When AuSnSb (F-43m) is calculated with PBEsol (remark: doubtful), the energy relative to the P-43m structure is 1.66 meV/atom.